r2SCAN run on Fe5Ge in P-3m1, (01-11) surface finished: work function Φ = 3.97 eV